Calculated properties

Calculations on Li3AgBr2 in I4/mmm with PBEsol (remark: without LO-TO splitting) yield a highest zone-center phonon frequency of 300 cm-1.